{"compound": "bare CoSi2(111), ending in a Si-Co-Si trilayer", "system": "surface Si atom (bonded to 3 Co and 2 Si, and to N of the adsorbate; level with the adsorbate-free surface's top heavy atom; one of 2 alike) beside intact adsorbed SiH2(NMe2)2, coverage 0.91 per nm²", "method": "RPBE ΔSCF on r2SCAN+rVV10 geometries", "remark": "its lab check passed, but had no case like this; partly dissociated, with a bond stretched by over 18%", "Si 2p3/2 BE (vs. EF, one-point calibration to experiment) [eV]": 99.55, "Si 2p3/2 binding energy shift relative to the substrate peak [eV]": 0.06}
{"compound": "gaseous neopentasilane (Si5H12)", "system": "Si atom (bonded to 3 H and Si; one of 4 alike), isolated molecule", "method": "RPBE ΔSCF on r2SCAN+rVV10 geometries", "Si 2p3/2 binding energy (referenced to the vacuum level, calibrated to one measured line) [eV]": 106.25, "Si 2p3/2 BE shift from Si with 4 bonded H neighbors in SiH₄ vapor [eV]": -0.85}
{"compound": "amorphous Si₃N₄ surface with 4.3 NH₂ and 4.3 NH groups per nm²", "system": "surface Si atom (bonded to 4 N; 3.6 Å below the adsorbate-free surface's top heavy atom) beside reacted MeSO3H (split into CH3O3S (on Si) and H (on N)), surface coverage 0.86 nm⁻²", "method": "PBEsol ΔSCF on r2SCAN+rVV10 geometries", "remark": "its lab check passed, but had no case like this; one small patch, and a learned potential made the glass; the surface is metastable, as it has a lower form; other products may be lower", "Si 2p3/2 binding energy (referenced to the vacuum level of the adsorbate-free surface, calibrated to one measured line) [eV]": 105.27, "Si 2p3/2 binding energy shift relative to the substrate peak [eV]": 0.16}
{"compound": "clean (100) surface of silicon with p(2×2) ordering of buckled dimers", "system": "Si atom (bonded to O and 3 C) of intact adsorbed SiMe3(OH), surface coverage 0.85 nm⁻²", "method": "r2SCAN ΔSCF on r2SCAN+rVV10 geometries", "remark": "its lab check passed, but had no case like this; at best metastable, as a reacted form is lower", "Si 2p3/2 binding energy (referenced to the vacuum level of the adsorbate-free surface, calibrated to one measured line) [eV]": 107.08, "Si 2p3/2 binding energy shift relative to the substrate peak [eV]": 2.84, "Si 2p3/2 CLS in the initial-state approximation, relative to the substrate peak [eV]": 1.02, "relaxation contribution to the Si 2p3/2 chemical shift with respect to the substrate peak [eV]": 1.82}